Computed values

When Ni on Y's site in cubic Y2O3 [Ia-3] (charge 0, spin 1/2, on the Y site with 6 O at a mean 2.28 Å, about Ci symmetry, nucleus: Y with 6 O at 2.24 to 2.33 Å, 3.96 Å from the atom with the most spin, mean of 2 alike) is calculated with HSE06 (remark: hardly checked against measurements for such a metal; the isotropic part lacks core polarization), the A_iso(⁸⁹Y) is 0.68 MHz and the ⁸⁹Y uniaxial hyperfine constant (A∥ − a_iso)/2 is 0.32 MHz. When the Y-vacancy pair (Y_Al–v_N) in wurtzite aluminum nitride [P6₃mc] (charge +2, spin 1/2, about Cs symmetry, nucleus: Y with 4 N at 2.14 to 2.83 Å, part of the defect, 3.16 Å from the atom with the most spin) is calculated with PBEsol on HSE06 geometries (remark: the isotropic part lacks core polarization), the A_iso(⁸⁹Y) is -84.3 MHz and the ⁸⁹Y uniaxial hyperfine constant (A∥ − a_iso)/2 is -12.2 MHz.